Simulation summary

We ran HSE06@PBE on monoclinic CdSbS₂Br (No. 12) (-1.5% strain applied along the [100] axis) and found that its computed lowest direct band-gap energy E_dir is 2.306 eV.